Calculated properties

r2SCAN+U predicts that FeMnF5 [Ima2, No. 46] has a maximum local magnetic moment of 4.11 Bohr magnetons, a spontaneous magnetization of 0.00 T and an energy gain of the FM state over the most stable alternative spin configuration of -72 meV per magnetic atom.